Task: estimate the r2SCAN result for a nitrogen substitutional on oxygen (N_O) in hexagonal lanthanum oxide (lowest-energy configuration for each charge state) (remark: the supercell may bias an open shell's anisotropy; not checked against measurements).
Answer: P_min (q = 0), lowest principal value of the elastic dipole tensor P_ij (P > 0 for expansion) 2.2 eV, intermediate principal elastic dipole component, charge 0 (sign convention: positive = expansive) 2.8 eV and largest eigenvalue of the defect force-dipole tensor at charge 0 (positive when the defect expands the lattice) 2.8 eV

Task: estimate the r2SCAN+rVV10 result for Cu_6 on clean NiAl(110) (not reacted with the substrate) (remark: this method missed its lab check).
Answer: energy of the heaped or upright form less the flat-lying form 0.60 eV

Task: estimate the PBEsol ΔSCF on r2SCAN+rVV10 geometries result for a Si atom (bonded to H and 3 C) of intact adsorbed SiHMe3 on clean Ru(0001) (θ = 0.99 nm⁻²) (remark: its lab check passed, but had no case like this; at best metastable, as a reacted form is lower).
Answer: Fermi-referenced Si 2p3/2 XPS binding energy calibrated to a single measured peak 100.02 eV

Q: What does LDA give for polar orthorhombic HfO2 (space group Pca2_1) with 6.25% of the cations replaced by Sc and 6.25% by Ta (0 GPa, one Hf28Sc2Ta2O64 quasirandom supercell, lowest of the unconstrained ferroelectric switching paths found, 32 formula units) (remark: not checked against measurements)?
A: The energy barrier to polarisation reversal, ΔE_b is 55.1 meV per formula unit.

Q: What does rev-vdW-DF2 on r2SCAN+rVV10 geometries give for an isolated Nb atom on unsupported graphene with a divacancy whose rim has 4 C sites occupied by N (remark: not checked against measurements; leaving the opening costs more)?
A: The penetration barrier through the sheet from the landing site is 0.74 eV.

Task: estimate the scalar-relativistic r2SCAN result for a pair of neutral V and Pt atoms in vacuum (positive sign corresponds to δ+ on Pt, lowest electronic state obtained).
Answer: permanent dipole moment (PDM) at R = 0.3 Å -0.01 D, permanent dipole moment (PDM) at R = 0.35 Å 0.52 D, permanent dipole moment (PDM) at R = 0.4 Å -1.64 D, permanent dipole moment (PDM) at R = 0.45 Å 1.52 D, permanent dipole moment (PDM) at R = 0.5 Å -1.36 D and permanent dipole moment (PDM) at R = 0.6 Å -3.60 D

Q: What does transition-state theory on r2SCAN+rVV10 give for isopropoxodimethylaluminium adsorbed on a-SiO2 (4.1 OH/nm²) (1.45 nm² surface unit cell, gas-phase pressure of 10 Pa) (remark: not checked against measurements; one patch of a glass that a learned potential made; the reference surface relaxed to a lower form; the slab has a lower form)?
A: The log₁₀ of the equilibrium fractional surface coverage of the undissociated molecule at 250 °C, reactions excluded is -0.1.

Task: estimate the HSE06 on r2SCAN+rVV10 geometries result for 2H-WS2 (P63/mmc) with Br on 6.25% of the S sites (2.3×10²¹ cm⁻³) (bulk layered crystal, periodic array of neutral dopants, at the undoped r2SCAN+rVV10 lattice, no spin-orbit coupling) (remark: not checked against measurements; the sampled k-points may miss some valleys).
Answer: penetration of the Fermi level into the conduction band of the impurity-free host with as many electrons in a uniform positive background 0.277 eV

Task: estimate the r2SCAN ΔSCF on HSE06 geometries result for an O atom (bonded to 1 C at 1.37 Å and 1 Si at 1.66 Å with an angle of 114°; bonded to the added C; 2.8 Å into the amorphous SiO2 from the interface) at interstitial C (charge +2; 3.9 Å into the amorphous SiO2 from the interface) in a stack of SiO2/4H-SiC(11-20) interface (remark: atoms' shifts narrowly missed their lab check; one small model of the interface; includes a wider rearrangement of the stack; not converged with the cell's size).
Answer: oxygen 1s binding energy minus its average over the interior of the amorphous SiO2 lacking the defect 0.83 eV

Q: What does ωB97M-V//ωB97X-D3(BJ) give for the gas-phase dissociative ionization e⁻ + AlMe2Ph → AlMe2 + Ph⁺ + 2 e⁻ (remark: not checked against measurements)?
A: The thermodynamic threshold energy at 0 K is 12.21 eV.

Task: estimate the DD-PBE0 result for the O-site F dopant in a-InGaZnO4 (at an O site originally bonded to Ga at 1.92 Å, Zn at 2.00 Å, Ga at 2.11 Å, In at 2.25 Å, Fermi level at the conduction band minimum, against ½F2 and ½O2) (remark: a learned potential made the glass; not checked against measurements; one site in one model).
Answer: defect formation energy, q = +1 -0.49 eV and defect formation energy, q = -1 0.21 eV

Task: estimate the r2SCAN with a full core hole result for an O atom (neighbours Ga at 1.84 Å (which has 4 O), Ga at 1.89 Å (6 O), Ga at 1.90 Å (5 O)) in amorphous Ga2O3 (defect-free, melt-quenched sample 4, broadened by 1 eV, energy scale aligned to the experimental peak of ZnO) (remark: not checked against measurements; a learned potential made the glass).
Answer: X-ray absorption cross-section σ at O K-edge peak 1 of 4 1.19 Mb, O K-edge absorption cross section at the 2nd of 4 peaks 0.83 Mb, O K-edge XAS peak height (absolute cross section, 3rd of 4 peaks) 0.72 Mb and oxygen K-edge X-ray absorption cross section at peak 4 of 4 0.63 Mb

Task: estimate the transition-state theory with Eckart tunneling on ωB97M-V//ωB97X-D3(BJ) (ωB97X-V for some structures) result for the gas-phase reaction MoOCl4 + Si(NH2)(OSiH3)3 → Mo(NHSi(OSiH3)3)(OH)Cl4 (second reactant: a molecular model of an amino group on oxide; surface modeled: silicon oxynitride) (remark: not checked against measurements).
Answer: log10 k_HPL at 100 °C (k in cm³/molecule/s) -36.8, log10 k_HPL at 200 °C (k in cm³/molecule/s) -32.7, log10 k_HPL at 300 °C (k in cm³/molecule/s) -29.9 and log10 k_HPL at 400 °C (k in cm³/molecule/s) -28.0

Q: What does a collision-limit estimate on r2SCAN-D4//PBE0-D3(BJ) with Lindemann falloff give for the gas-phase reaction CH3CH(CH3)CH3 → CH3CHCH3 + CH3 (remark: not checked against measurements)?
A: The upper bound on the rate constant as log10(k/s⁻¹), 300 °C, 100 Pa N2 is -9.9.

Task: estimate the r2SCAN result for interstitial H next to interstitial H in 2H-WSe2 (space group P63/mmc) (2H polytype, at the measured lattice, charge 0, Ci but nearly C2h symmetry, local vibrational mode: the highest of 5, mainly a stretch of H-H).
Answer: anharmonic fundamental frequency in the independent-mode approximation 3873 cm^-1, anharmonic v = 0 → 2 transition wavenumber 7445 cm^-1, ν_anh(0→1) with D replacing both H 2801 cm^-1, anharmonicity-corrected H/D isotopic wavenumber ratio 1.383 and relative anharmonic shift from the harmonic wavenumber -6.8 %

Q: What does harmonic transition-state theory on optB88-vdW//rev-vdW-DF2 give for the elementary step CH2NH2* → CH2NH* + H* on the Ni-terminated (100) surface of δ-Ni2Si (axes b < a < c) (remark: the same calculation in rev-vdW-DF2 missed its lab check on barriers)?
A: The log10 of the forward rate constant in s⁻¹ at 200 °C is 3.3, the log10 of the forward rate constant in s⁻¹ at 300 °C is 5.2, the log10 of the forward rate constant in s⁻¹ at 400 °C is 6.5 and the log10 of the reverse reaction rate per site in s⁻¹ at unit coverages and 300 °C is 5.6.

Task: estimate the HSE06 + transition-state theory with a kT/h prefactor result for an N vacancy near the Si3N4/GaN interface, polar faces of GaN (1.4 Å into the GaN from interface 1, the Ga face, (0001), of GaN against Si3N4, total charge +2, reaction: H in the N vacancy → the vacancy + H on a nearby anion) (remark: one path at one site in one model; not checked against measurements).
Answer: log10 of the forward rate constant (s⁻¹) from the ZPE-corrected barrier at 125 °C -17.0, log10 of the forward rate constant (s⁻¹) from the ZPE-corrected barrier at 400 °C -4.5, log10 of the ZPE-corrected reverse rate constant in s⁻¹ at 125 °C -3.8 and log10 of the ZPE-corrected reverse rate constant in s⁻¹ at 400 °C 3.3

Task: estimate the r2SCAN result for an H atom (neighbours Zn at 1.70 Å (which has 3 O), Zn at 1.92 Å (3 O), Ga at 2.00 Å (4 O); nearest O at 2.57 and 2.68 Å) at an O vacancy holding two H (charge +2; as one H on metal and a hydroxyl; the missing O was bonded to 1 In, 1 Ga and 2 Zn; nearest metals Zn at 1.7 Å, Ga at 2.0 Å, Zn at 2.1 Å, In at 3.0 Å and Ga at 3.4 Å) in amorphous In-Ga-Zn oxide (In:Ga:Zn = 3:1:2) (remark: such values missed their lab check, which had only other elements; a learned potential made the glass; includes a lasting rearrangement of the glass).
Answer: ²H quadrupole coupling C_Q (eQV_zz/h) 0.043 MHz and asymmetry η_Q of the quadrupole coupling tensor 0.87

Task: estimate the ωB97M(2)//PBE0-D3(BJ) result for the gas-phase reaction SiMe3(NiPr2) → SiHMe3 + iPrN=CMe2 (remark: not checked against measurements).
Answer: ΔrH(298 K) 112.2 kJ mol⁻¹

Task: estimate the HSE06 on r2SCAN+rVV10 geometries result for polar orthorhombic (Pca21) Hf0.75Zr0.25O2 (stress-free, one quasi-random Hf24Zr8O64 cell, uniform polarization reversal with oxygen crossing the cation planes, through Pbcm).
Answer: calculated band gap E_g (at the transition state) 5.81 eV

Task: estimate the TASK on r2SCAN geometries result for Al-substituted 4H-SiC (P63mc, 2.08% of C atoms replaced, dopant density 1.0×10²¹ cm⁻³) (ordered array of neutral impurities on hexagonal (h) sites, 4 nearest-neighbor Si, pure host's r2SCAN lattice, local symmetry 3m, spin-orbit coupling neglected) (remark: not checked against measurements; another form is close in energy, and other methods may prefer it; the valence band edge is ill-defined).
Answer: calculated mean energy of the lowest minority-spin impurity band in the gap (above the valence band edge) 0.97 eV, calculated bottom of the lowest minority-spin impurity band in the gap (above the valence band edge) 0.94 eV, calculated top of the lowest minority-spin impurity band in the gap (above the valence band edge) 0.98 eV, occupation of the lowest in-gap minority-spin impurity band 100 %, share on Al of the lowest minority-spin impurity band in the gap 19 % and projection of the lowest minority-spin in-gap impurity band onto the atoms adjacent to Al 31 %

Q: What does r2SCAN+rVV10//rev-vdW-DF2 give for the (110) surface of PdAl (space group P213) (outer planes as cut: AlPd/Pd/Pd/AlPd at depths of 0.0/0.7/1.0/1.7 Å) (remark: not checked against measurements)?
A: The E_surf (at mid-range chemical potentials) is 2.21 J m-2.

Task: estimate the r2SCAN+rVV10+SOC result for substitutional Al on the Mo site in freestanding 2H-MoS2 monolayer (remark: such values missed their lab check).
Answer: trap level E_t − E_v (0/+1) -0.16 eV, trap depth E_c − E_t (0/+1) 1.89 eV, absolute (+1/0) transition level (vacuum level = 0) -6.28 eV, trap level E_t − E_v (-1/0) 1.00 eV, trap depth E_c − E_t (-1/0) 0.73 eV and absolute (0/-1) transition level (vacuum level = 0) -5.13 eV

Task: estimate the DLPNO-CCSD(T)/CBS//B3LYP-D4 plus ωB97M-V/SMD solvation result for the aqueous Si(OSiH3)(OH)2-OSiH3 + HF reaction (Si–O cleavage, SiO2 cluster model) (no further explicit waters, etchant at 1 mol/L, associative path) (remark: this method missed its lab check; the change with temperature is unreliable).
Answer: common logarithm of the transition-state theory (TST) rate per bond per second in 1 molar etchant at 80 °C -4.6